First-principles data

Formula	Space group	System	Method	Remark	Result
Ge4SeS3	P-1	interstitial O atom, ordered alloy, chemical potentials referenced to the elemental phases	HSE06	a lower state may be missing; not checked against measurements	defect formation enthalpy with the Fermi energy at midgap -1.20 eV; q minimizing the formation energy E_f(q) at EF = Eg/2 above the VBM 0.00 e; defect formation energy at the valence band maximum (q = 0) -1.20 eV; defect formation energy at the valence band maximum (q = -2) 1.08 eV
Ni2Al3	P-3m1	S_{i} migration, kick-out configuration with S in place of Ni at the energy minimum, transport in the fastest direction, lying within the (001) plane	PBEsol + harmonic transition-state theory on rescaled r2SCAN geometries and vibrations	not checked against measurements; the lowest interstitial has a host atom off its site, which may take a high barrier to reach; in the undisturbed crystal it would dissolve less, bind to vacancies more strongly and perhaps move faster; one saddle of the network is mostly a move of host atoms, with an assumed prefactor; reaching this path from the most stable site may cost more	log10 of the diffusion coefficient in m²/s at 100 °C -15.7; log10 of the diffusion coefficient in m²/s at 400 °C -11.6; log10 of the diffusion coefficient in m²/s at 800 °C -9.8; Arrhenius activation energy Ea of diffusion at 400 °C 0.67 eV; log10 D0 (D0 in m²/s, T = 400 °C) -6.6
TS3 of aqueous Si-N bond cleavage in Si(NH2)2(OH)-NHSiH3 (a silicon nitride cluster model) by F⁻	-	6 further explicit waters, etchant at 1 mol/L, associative path; at this point: Si-N breaks and H transfer	B3LYP-D4/C-PCM	-	interatomic distance r(Si-N) for the bond to the departing group 2.166 Å; imaginary frequency magnitude 712 1/cm
SiCl4 adsorbed on Co/Si-terminated CoSi(100) precovered with 1.3 iPr-amd per nm²	-	1.56 nm² cell, iPr-amd: N,N'-diisopropylacetamidinate	r2SCAN+rVV10//rev-vdW-DF2	the same calculation in rev-vdW-DF2 missed its lab check on clean surfaces; the slab's lower magnetic state isn't used	adsorption energy (negative values indicate binding) -0.59 eV
reaction Ir(C2H4)2(acac)* + H* → Ir(C2H4)2* + Hacac* on Ir(100)	-	Hacac: acetylacetone (enol), acac: acetylacetonate	rev-vdW-DF2	the saddle is only one stage's, and another may be higher; DFT didn't follow the whole path; an earlier saddle may be higher	Ir-O bond length in the transition state (breaking bond) 3.00 Å; length of the forming O-H bond in the transition state 1.31 Å; absolute value of the transition-state imaginary frequency, frozen slab 1326 1/cm; net charge on the adsorbate at the saddle point (Bader partitioning) -0.20 e; ΔE_ZPE‡ for the forward reaction -0.01 eV
amorphous Ga-Zn-O with Ga:Zn = 5:1	-	O atom (bonded to 3 Ga; 2.90 Å from the defect) at an O vacancy holding one H (charge +1; as H on metal; the missing O was bonded to 2 Ga and 1 Zn; nearest metals Ga at 1.8 Å, Ga at 2.2 Å, Zn at 2.4 Å, Ga at 2.9 Å and Ga at 3.1 Å)	r²SCAN	not checked against measurements; a learned potential made the glass; without the cell's charged background, about 0.2 eV higher per unit of positive charge; with the core hole its sign may differ	O 1s BE shift (initial state only) vs. mean O BE of the defect-free film 0.71 eV; O 1s binding energy shift without final-state effects, relative to the same atom in the absence of the defect 0.05 eV
amorphous In-Ga-Zn oxide (In:Ga:Zn = 1:4:1)	-	O atom (bonded to 1 In and 2 Ga; 2.26 Å from the defect) at an O vacancy with one H 3.1 Å away (charge -1; as H on metal; the missing O was bonded to 3 Ga; the metals nearest to the vacant site are Ga at 1.6 Å, Ga at 2.3 Å, Ga at 2.6 Å, Ga at 3.0 Å and Zn at 3.2 Å)	r²SCAN	not checked against measurements; a learned potential made the glass; it may ionize in a larger cell; metals trap two of the electrons, and in HSE06 such forms are almost never as stable as charge +1; includes a lasting rearrangement of the glass; without the cell's charged background, about 0.2 eV higher per unit of positive charge; with the core hole its sign may differ	O 1s BE shift (initial state only) vs. mean O BE of the defect-free film 0.13 eV; O 1s binding energy shift without final-state effects, relative to the same atom in the absence of the defect 0.32 eV
a-In–Ga–Zn–O with cation ratio In:Ga:Zn = 2:1:3	-	In atom (bonded to 6 O; 3.85 Å from the defect) at an O vacancy (charge +2; the missing O was bonded to 2 In and 1 Zn; nearest metals In at 2.3 Å, In at 2.5 Å, Zn at 2.8 Å, Ga at 2.9 Å and Ga at 3.0 Å)	LAK on r2SCAN geometries	such values missed their lab check, which had only other elements; a learned potential made the glass	C_Q(¹¹⁵In) -132 MHz
gaseous NiCl2(NH3)	-	name: amminedichloronickel	r2SCAN-D4//ωB97X-D3(BJ)	not checked against measurements; this method's vertical and adiabatic electronic energies are in an impossible order, so at least one is poor	vertical ionisation energy (VIE) 9.35 eV
osmium	P63/mmc	freestanding 1.08-nm-thick (0001)-oriented thin film, 5 atomic layers thick, top surface covered by an ordered hydrogen overlayer at 7.7 atoms nm⁻², T = 300 K, current ∥ [11-20]	PBEsol + non-self-consistent spin-orbit coupling on rescaled r2SCAN geometries	not checked against measurements	conductance per unit width in the ballistic limit 17.9 G₀/nm; G_ballistic/A 1.29 ×10¹⁵ S/m²; ballistic conductance per unit area normalised by its bulk value 1.14; fraction of bulk conductivity at the same constant scattering time 0.777; ballistic conductance ratio G/G_clean (same crystallographic direction) 0.857
rhodium	Fm-3m	interstitial N-N pair, 108-site supercell, N–N distance 4.66 Å, no shared host neighbors, each N coordinated by 6 Rh	r²SCAN	not checked against measurements	E_bind (> 0 attractive, < 0 repulsive) -0.019 eV
AlH3I* → AlH2I* + H* step on Al-terminated D0₂₃-ZrAl3(110)	-	-	RPBE//rev-vdW-DF2	this method puts whole depositions too far uphill	ΔEr (each adsorbed species calculated separately) -0.27 eV
a-InGaZnO4, initially bare, after adding HF at 7.7 nm⁻²	-	recoil ejection of InF from the surface, 8.361 eV kick of the InF group as a whole away from the surface along its normal, attached through 3 In-O and 2 In-F bonds, In 1.80 Å below the topmost atom, 1.16 nm² cell at 0 K, one trajectory, fragment = kicked atoms with any co-departing ligands, minus dropped ones	r2SCAN molecular dynamics	may be off, as the trajectory didn't conserve energy well; a learned potential made the glass	elevation gain of the departing fragment at 238.3 fs 3.50 Å; elevation gain of the departing fragment at 301.3 fs 4.01 Å; elevation gain of the departing fragment at 395.8 fs 4.51 Å
the reaction Co(CH2CHCH2)* → Co(CH2CHCH)* + H* on Co/Si-terminated CoSi2(110)	-	-	rev-vdW-DF2	this method puts whole depositions too far uphill	ΔEr (each adsorbed species calculated separately) 0.14 eV
Ru(0001) with no preadsorbed species	-	band of the rock of CH3 bonded to N (the lower in wavenumber of 2 such; one mode per cell) at the reacting site after the step NMe2* → MeN=CH2* + H* (earlier: NMe2 is adsorbed alone), supercell cross-section 1.0 nm²	rev-vdW-DF2	not checked against measurements; the product may have lower forms	infrared band strength per cell for out-of-plane polarisation 0.0 km/mol
amorphous Ga-Zn-O with Ga:Zn = 1:1	-	O atom (bonded to 1 Ga and 2 Zn; 3.03 Å from the defect) at an O vacancy (charge 0; the missing O was bonded to 2 Ga and 1 Zn; nearest metals Ga at 1.5 Å, Ga at 1.6 Å, Zn at 2.3 Å, Zn at 3.3 Å and Ga at 3.6 Å)	r²SCAN	not checked against measurements; a learned potential made the glass; with the core hole its sign may differ	O 1s BE shift (initial state only) vs. mean O BE of the defect-free film -0.23 eV; O 1s binding energy shift without final-state effects, relative to the same atom in the absence of the defect -0.15 eV